Simulation summary

Task: estimate the DFT (r2SCAN) result for an In atom (neighbours O at 2.06, 2.10, 2.13, 2.18 and 2.29 Å; H at 2.18 Å; nearest metal Zn at 3.16 Å; 2.18 Å from the defect) at interstitial H (charge 0; as H on metal; nearest metals Zn at 1.7 Å, In at 2.2 Å, Zn at 2.5 Å, Ga at 2.8 Å and In at 3.1 Å) in underdense amorphous InGaZnO4 of density 5.24 g/cm³ (remark: a learned potential made the glass; the structure isn't a minimum in HSE06; this method's Ga and In couplings were 30 to 70% too small in two measured radicals; the isotropic part lacks core polarization; this form is never the stable one in HSE06).
Answer: ¹¹⁵In Fermi contact hyperfine coupling -110 MHz, ¹¹⁵In A-tensor principal value (smallest by absolute value) -93.0 MHz, ¹¹⁵In HFCC (intermediate-magnitude principal component) -116 MHz and A_max(¹¹⁵In) (hyperfine principal value of largest magnitude) -119 MHz